{"compound": "AlInP2", "space_group": "No. 115", "system": "native Al interstitial (Al_{i})", "method": "r2SCAN with HSE06 band edges", "remark": "further charges may be stable", "number of unpaired spins in charge state +3": 0.00, "number of unpaired spins in charge state +2": 1, "number of unpaired spins in charge state +1": 0.00, "number of unpaired spins in charge state -1": 0.00}
{"compound": "Ba2CaUO6", "space_group": "C2/m", "system": "U vacancy", "method": "r2SCAN with HSE06 band edges", "remark": "further charges may be stable", "number of unpaired spins in charge state -6": 0.00}